Computed values

As4CdPb2Zn in No. 82; PET-OMat-S (machine-learned potential); formation energy: 0.0 eV/atom
Ni2PdPtV2 in No. 25; r2SCAN meta-GGA; lowest optical phonon at the zone centre (negative if imaginary): 77.63 cm⁻¹
SSe4Sr5 in No. 139, external pressure of 1 GPa; r2SCAN meta-GGA; lowest optical phonon at the zone centre (negative if imaginary): 43.98 cm⁻¹; mean electronic relative permittivity: 4.648; long-wavelength refractive index (mean over directions): 2.156; birefringence (extraordinary less ordinary index): -0.002
KNaS in No. 216; HSE06 hybrid DFT; theoretical smallest direct gap: 3.315 eV
AlCo2Ge2 in No. 164, under biaxial strain of -2% in the (0001) plane; vdW-DF2; density of states within about 0.2 eV of the Fermi level: 0.382 states/eV per atom; energy relative to the unstrained cell: 5.582 meV/atom; mean in-plane stress, positive in tension: -3.107 GPa
CuGe3La in No. 107; PET-OMat-S (machine-learned potential); elastic constant C44: 29.90 GPa; Poisson's ratio (Hill average): 0.353; longitudinal speed of sound in a polycrystal: 3.998 km/s; transverse speed of sound in a polycrystal: 1.907 km/s; elastic Debye temperature: 235.2 K
Cu2GaInS4 in No. 82; PET-OMat-S (machine-learned potential); lowest optical phonon at the zone centre (negative if imaginary): 68.70 cm⁻¹
hexagonal MoTe2, -0.5% [0001] uniaxial strain; DFT-LDA; uniaxial stress, positive in tension: -0.268 GPa